First-principles data

compound	space group	system	theory	DOS within ~0.4 eV of E_F [states/eV per atom]	energy relative to the unstrained structure [meV atom⁻¹]	half-trace of the in-plane stress tensor (compression negative) [GPa]
Mo3SnS8	P-6m2	+1% (0001) biaxial strain, out-of-plane dimension fixed	rev-vdW-DF2	0.085	2.494	2.385